First-principles data

- Ga-Zn-O in the amorphous phase (Ga:Zn at. ratio 2:1), O atom (bonded to 2 Ga and 1 Zn; 3.23 Å from the defect) at an O vacancy with one H 2.2 Å away (charge -1; as H on metal; the missing O was bonded to 2 Ga and 1 Zn; the metals nearest to the vacant site are Ga at 1.2 Å, Zn at 1.9 Å, Ga at 2.4 Å, Ga at 2.7 Å and Zn at 3.1 Å): LAK on r2SCAN geometries (remark: such values missed their lab check; a learned potential made the glass; metals trap two of the electrons) ¹⁷O C_Q 4.67 MHz
- the reaction RhCl(PF3)2* → Rh(PF3)2* + Cl* on Rh(211) precovered with 5.6 Al per nm², 1.78 nm² cell: harmonic transition-state theory on r2SCAN+rVV10//rev-vdW-DF2 (remark: the same calculation in rev-vdW-DF2 missed its lab check on clean surfaces' barriers; an adsorbed state may be short-lived; it may split as it lands; the slab's lower magnetic state isn't used; may be too fast, as any rise to the separated fragments isn't counted) log10(k_f/s⁻¹) at 200 °C 12.0, log10(k_f/s⁻¹) at 300 °C 12.1, log10(k_f/s⁻¹) at 400 °C 12.1
- polar orthorhombic (Pca21) ZrO2 with Ca on 6.25% of the cation sites and W on 6.25% of the cation sites, stress-free, one quasi-random Zr28Ca2W2O64 cell: r2SCAN+rVV10 mean bond length of tungsten atoms 1.967 angstrom
- perfect crystal of C11b MoSi2, 0 K tensile loading normal to (103), laterally clamped and unsheared, slip excluded by the minimal cell, tension-positive convention: RPBE normal traction at 0% strain -0.2 GPa, normal traction at 3% strain 12.2 GPa, normal traction at 6% strain 21.7 GPa, normal traction at 9% strain 28.7 GPa, normal traction at 12% strain 33.3 GPa, normal traction at 15% strain 35.9 GPa